L12 Al3Sc [Pm-3m]; DFT-r2SCAN (remark: not checked against measurements); (ħω_p)²: 35.2 eV²
NH<sub>2</sub>/NH-terminated amorphous Si<sub>3</sub>N<sub>4</sub> (4.3 NH<sub>2</sub>/nm², 4.3 NH/nm²), reaction [C2H3O2]* + Ru(cymene)(chd) → [C2H3O2]Ru(cymene)* + chd (Ru(cymene)(chd) = (1,3-cyclohexadiene)(p-cymene)ruthenium) at a full inhibitor layer of acetic acid (bound by AcOH + NH2* → C2H3O2* + NH3; 4.3 per nm²), surface cell area 1.16 nm², p = 10 Pa; transition-state theory on HSE06-D3(BJ)//r2SCAN+rVV10 (remark: not checked against measurements; from a constrained structure, not a true saddle; its edge-sharing tetrahedra may be unusually reactive; one patch of a glass that a learned potential made; the slab has a lower form; the true top may be higher; with estimated vibrations); Arrhenius activation energy at 250 °C, relative to the adsorbed state: 3.60 eV; log k (base 10, k in s⁻¹) for the surface reaction from the adsorbed state at 250 °C: -20.4; decadic logarithm of the reaction probability per incident molecule at 250 °C: -31.0
a shorted capacitor of wurtzite Al0.67Sc0.33N (0001) between Pt(111) electrodes, 12 cation planes thick, ordered alloy with zigzag chains of the rarer cation, fcc Pt strained to fit the film, abrupt single-domain model; spin-polarized r2SCAN+rVV10 on geometries relaxed without spin (remark: the same calculation in HSE06 missed its lab check); electron barrier Φ<sub>e</sub> at the interface with negative bound polarization charge: 1.86 eV; n-type Schottky barrier with polarisation pointing towards the interface: 2.18 eV; Schottky barrier for holes Φ<sub>Bp</sub> (P away from the contact): 1.47 eV; hole Schottky barrier height with polarization pointing toward the interface: 1.14 eV
monoclinic hafnia, carbon replacing oxygen (C<sub>O</sub>), threefold-coordinated O site, charge state +4, C relaxed off-site into an interstitial–vacancy-like configuration, free-carrier scattering neglected, defect concentration 1×10²⁰ cm⁻³, directionally averaged; r2SCAN + T-matrix and Boltzmann transport (remark: this method missed its lab check on dopants that give free carriers; the defect's scattering is probably a little low; the host's anharmonic force constants fit less well than usual); phonon thermal conductivity at 300 K with defect-induced force-constant changes but no mass difference: 8.99 W m⁻¹ K⁻¹